DFT results

Within r2SCAN+rVV10//rev-vdW-DF2, HCp adsorbed on the ruthenium (0001) surface (remark: the same calculation in rev-vdW-DF2 missed its lab check) is found to have an energy of adsorption (negative = exothermic) of -2.73 eV and a formation energy (reference species: CH4(g), H2(g)) of 4.03 eV.
Ca-Si co-doped h-BN-like AlN (16.7% Ca, 16.7% Si of cation sites), constrained to be planar (stress-free, one quasi-random Al32Ca8Si8N48 cell) was studied in HSE06 on r2SCAN+rVV10 geometries (remark: not checked against measurements), where its energy relative to the wurtzite-type (B4) structure equals 317.8 meV per formula unit.
the gas-phase ion-pair formation e⁻ + GaCl2(OMe) → GaCl2⁻ + OCH3⁺ (rearranged) + e⁻ was studied in PBE0-D3(BJ)//ωB97X-D3(BJ) (remark: not checked against measurements), where its 0 K thermochemical limit for the reaction equals 7.80 eV.
orthorhombic niobium nickel boride NbNiB (space group Cmcm) (r2SCAN structure, axes c < a < b) was studied in HSE06, where its resistivity–mean free path product for transport along a, constant-λ approximation equals 15.2 ×10⁻¹⁶ Ω m², its ρλ along the b axis at constant λ equals 31.6 ×10⁻¹⁶ Ω m², its c-axis ρ₀λ figure of merit in the constant-mean-free-path approximation equals 17.4 ×10⁻¹⁶ Ω m² and its resistivity × mean free path (constant MFP, based on direction-averaged conductivity) equals 19.4 ×10⁻¹⁶ Ω m².
The (112) surface plane of cobalt silicide CoSi2 (fluorite structure, unreconstructed, terrace ending in a whole Si-Co-Si layer, vicinal to (111), second lowest-energy edge termination in PBEsol at midway chemical potentials, whose least coordinated atom is Si with 5 neighbours, stoichiometric) was studied in r2SCAN+rVV10 on rescaled PBEsol geometries (remark: not checked against measurements), where its specific surface energy equals 2.41 J m⁻².
H at an interstitial site neighboring H at an interstitial site in alpha-quartz SiO2 (net spin 1 μB at charge -1 and 0 μB at charge -2) was studied in HSE06 (remark: one charge is never the lowest (negative U); the pair isn't bound at some charges), where its configuration-coordinate difference ΔQ between the q = -1 and q = -2 equilibrium geometries equals 4.85 amu^½ Å and its maximum ionic displacement between the -1 and -2 charge states equals 0.83 Å.
A Zn atom (bonded to 4 O; 3.52 Å from the defect) at an O vacancy (charge 0; the missing O was bonded to 1 In, 2 Ga and 1 Zn; nearest metals Ga at 1.7 Å, Zn at 1.8 Å, In at 2.4 Å, Ga at 2.5 Å and Ga at 3.4 Å) in low-density amorphous structure of InGaZnO4 at 5.53 grams per cubic centimetre was studied in r²SCAN (remark: such values missed their lab check; a learned potential made the glass), where its ⁶⁷Zn C_Q equals -24.4 MHz and its EFG asymmetry parameter η equals 0.59.
3C-SiC (space group F-43m) doped with 1.8×10²¹ cm⁻³ Te occupying 3.7% of the Si sites (periodic array of neutral dopants, at the undoped r2SCAN lattice, site symmetry -43m, no spin-orbit coupling) was studied in LAK on r2SCAN geometries (remark: not checked against measurements; another form is close in energy, and other methods may prefer it), where its energy shift of the top of the valence band on doping, with the cores of the host atoms lined up equals -0.115 eV, its VBM spectral weight equals 98 %, its fraction of the valence band edge state on tellurium equals 0.8 %, its CBM shift upon doping, with host-core alignment equals -0.342 eV, its retained spectral weight at the conduction band minimum (CBM) equals 97 % and its Te contribution to the conduction band minimum equals 15 %.
molybdenum incorporated at one Si lattice site 3.2 Å beneath the Mo3Si(110) surface (Si-terminated) was studied in RPBE on rescaled rev-vdW-DF2 geometries (remark: the same calculation in rev-vdW-DF2 missed its lab check on pure metals), where its substitution energy of Mo for Si relative to bulk Mo and bulk Si equals 2.07 eV.
Within LAK on r2SCAN geometries, an O atom (neighbours Ga at 1.87 Å (which has 5 O), Zn at 1.87 Å (4 O), Ga at 1.88 Å (3 O); 3.17 Å from the defect) at an O vacancy (charge +1; the missing O was bonded to 3 Ga; nearest metals Ga at 2.0 Å, Ga at 2.4 Å, Ga at 2.5 Å, Ga at 3.1 Å and Zn at 3.5 Å) in a-Ga-Zn-O (cation ratio Ga:Zn = 5:1) (remark: a learned potential made the glass; this form is never the stable one in HSE06) is found to have a s-channel spin population in the atom's projector augmented-wave sphere of 0.007 electrons and a p spin population ρ_p inside the atom's PAW sphere of 0.069 electrons.
the reaction Nb(cyclo[CCHCHCHCH])(Cp)* → Nb(Cp)* + cyclo[CCHCHCHCH]* on Si-terminated NbSi2(10-12) was studied in harmonic transition-state theory on RPBE//rev-vdW-DF2 (remark: the barrier may be far too high, as the path may not begin at the reactant's lowest pose), where its base-10 logarithm of the forward reaction rate constant in s⁻¹ at 200 °C equals 7.3, its base-10 logarithm of the forward reaction rate constant in s⁻¹ at 300 °C equals 8.4 and its base-10 logarithm of the forward reaction rate constant in s⁻¹ at 400 °C equals 9.2.
the transition state in the aqueous cleavage of the Ge-S bond of GeH2(OH)-SGeH3 (a cluster model of GeS2) by HCl (3 further explicit waters, etchant at 1 mol/L, its parts already together, direct path with no adduct; at this point: Ge-Cl forms, Ge-S breaks and H transfer) was studied in B3LYP-D4/C-PCM, where its Ge(central)–S(leaving) bond length equals 3.147 Å, its magnitude of the imaginary vibrational frequency equals 978 1/cm, its interatomic distance r(Ge-Cl) for the developing bond equals 2.261 Å and its angle between the forming bond and the leaving-group bond equals 174 °.